Calculated properties

Ru2Mo3Cr (R-3m, rhombohedral) was studied in PBEsol, where its aggregate compressional wave velocity V_P equals 6.331 km/s, its speed of sound (shear waves, polycrystal) equals 3.294 km/s and its Debye temperature from elastic wave velocities equals 451.3 K. Within PBEsol, Cs5FrH2F4 (C2/m, monoclinic) is found to have an aggregate compressional wave velocity V_P of 2.552 km/s, a speed of sound (shear waves, polycrystal) of 1.402 km/s and a Debye temperature from elastic wave velocities of 153.4 K. Within PBEsol, Al3In4P6Sb (Cm, monoclinic) is found to have an aggregate compressional wave velocity V_P of 5.290 km/s, a speed of sound (shear waves, polycrystal) of 2.900 km/s and a Debye temperature from elastic wave velocities of 332.8 K. Sr2Si2AsP3 (C2, monoclinic) was studied in PBEsol, where its aggregate compressional wave velocity V_P equals 4.971 km/s, its speed of sound (shear waves, polycrystal) equals 2.639 km/s and its Debye temperature from elastic wave velocities equals 309.3 K.